Formula  Case  Theory  Remark  Energy to desorb the etch product [eV]
bare bixbyite Y2O3(111)  reaction YCl3(PMe3)* + 3 H* (on O) → Y vacancy holding 3 H + YCl3(PMe3)(g) at a top Y atom (originally bonded to 5 O), 1.94 nm² cell  r2SCAN+rVV10  not checked against measurements; a state may be metastable  6.64